Simulation summary

Formula  Space group  System  Method  Remark  Result
F6 Nb1 Zn1  P312  5 GPa  SevenNet-l3i5 (machine-learned potential)  -  lowest optical phonon at the zone centre (negative if imaginary) 83.01 cm⁻¹
Al2 Ca1 La1 Si2  P-3m1  -  PBEsol  -  volume 21.9 Å³ per atom
B1 C1 Nb1 Zr1  P4/mmm  -  HSE06  doubtful: it includes the strain energy of another functional's geometry  formation energy -0.68 eV per atom
Pb2SnS3  P21/m  -  HISS  -  calculated band gap 0.39 eV
Mo1 O6 Ti1 V2  R3  -2.4% (11-20) biaxial strain  r2SCAN  doubtful: the cells may be in different spin or electronic states, so their differences needn't come from the stated change  lowest optical phonon at the zone centre (negative if imaginary) 154.7 cm⁻¹
Al2 Ga1 In3 Sb6  P-4m2  -  PBE0+SOC  -  calculated smallest direct gap 1.285 eV
Ga1 Li1 Pt1 Ti1  F-43m  -  PBE0  -  calculated smallest direct gap 2.874 eV
Ag1 Cu1 Sc1  I4mm  -  PBEsol  -  lowest optical phonon at the zone centre (negative if imaginary) 142.8 cm⁻¹; resistivity from phonons at 300 K (in the basal plane) 10.22 μΩ cm; resistivity from phonons at 300 K (along c) 11.71 μΩ cm; electron-phonon coupling constant λ 0.170; electrons' mean free path at 300 K 14.83 nm
Co1 Fe2 Mn1  R-3m  -  BEEF-vdW  -  volume 12.0 Å³ per atom
ordered Ta2W0.5Mo0.5Cu  Amm2  -  HSE06  doubtful: it includes the strain energy of another functional's geometry  formation energy 0.03 eV per atom
Ge1 Sb1 Se3  R3m  -  SCAN+rVV10  -  density of states within about 0.2 eV of the Fermi level 0.525 states/eV per atom
Ge1 Ir3  I4/mcm  -  PBEsol  -  formation energy -0.11 eV per atom
Au1 Ga2 In1  P4/mmm  at the lattice parameters of AuInSn2  PBEsol  -  calculated band gap 0.00 eV
PtCu2Al2  Cm  -  EAM (force field)  -  lowest optical phonon at the zone centre (negative if imaginary) 110.5 cm⁻¹
ordered SrTe0.2Se0.8  I4/mmm  1 GPa  optB88-vdW  -  calculated smallest direct gap 1.897 eV
Ba1 In2  Imma  -  r2SCAN  -  volume 32.6 Å³ per atom
Ca1 In1 P1  P3m1  -  PBEsol  -  bulk modulus 45 GPa
Ta3Mo2  R-3m  -  EAM (force field)  -  volume 17.0 Å³ per atom
La1 Sn2 Y1  P4/mmm  -  HISS  -  volume 28.7 Å³ per atom
Sc3VO4Br4  Fmm2  -  HSE06+D3(BJ)  -  net magnetic moment 0.17 μB per atom
ZrAl2Si  I4/mmm  -  HISS+SOC  -  density of states within about 0.2 eV of the Fermi level 0.325 states/eV per atom; mean Fermi velocity 6.321 10⁵ m/s
Ca1 Cd2 La1  Fm-3m  -  r2SCAN  without LO-TO splitting  highest zone-center phonon frequency 159 cm⁻¹
C1 N2 V1 Zr2  Imm2  -  LDA  doubtful: it includes the strain energy of another functional's geometry  formation energy -1.63 eV per atom
Mo2 N4 Nb1 Zr1  Pmm2  -  PBEsol  -  volume 10.4 Å³ per atom